According to r²SCAN+U, VMn$_2$SbO$_6$ (space group P2$_1$/c) has a mean phonon frequency (Mn) of 182 cm-1, a mean phonon frequency (V) of 290 cm-1, a mean phonon frequency (Sb) of 242 cm-1 and a mean phonon frequency (O) of 432 cm-1. At the DFT-r2SCAN level, La6RhO12 (space group R-3) (at 300 K) shows a frequency below which heat is carried (50%) of 45 cm-1 and a frequency below which heat is carried (90%) of 124 cm-1. At the DFT-HSE06 level, VYCa$_2$O$_6$ (space group P2$_1$/c) shows an electronic permittivity of 4.80, a refractive index of 2.19, a birefringence of 0.039, a reflectance below the gap of 0.139 and an electronic polarisability of 16.4 Å³ per formula unit. At the DFT-r2SCAN level, BiAg$_5$F$_8$ (space group I-4) shows an electronic permittivity of 3.83, an ionic permittivity of 13.3, a refractive index of 1.96, a birefringence of 0.031, a reflectance below the gap of 0.105 and an electronic polarisability of 22.7 Å³ per formula unit. According to r²SCAN+rVV10, InTeO$_3$F (space group P2$_1$/c) has a mean on site force constant (In) of 265 N/m, a mean on site force constant (Te) of 427 N/m, a mean on site force constant (O) of 222 N/m and a mean on site force constant (F) of 78 N/m. According to r²SCAN+U, Li2CoCl4 (space group P2/m) has an energy above hull of 0.0 meV/atom and a density of 2.67 g/cm³. At the DFT-r2SCAN level, K3O(NO2) (space group I4cm) shows a rms displacement along one axis at 298 K (K) of 0.163 Å, a rms displacement along one axis at 298 K (N) of 0.183 Å and a rms displacement along one axis at 298 K (O) of 0.174 Å. At the r²SCAN+U level, AlFeCuO$_4$ (space group P2$_1$) shows a rms displacement along one axis at 0 K (Cu) of 0.039 Å, a rms displacement along one axis at 0 K (Fe) of 0.038 Å, a rms displacement along one axis at 0 K (Al) of 0.044 Å and a rms displacement along one axis at 0 K (O) of 0.054 Å.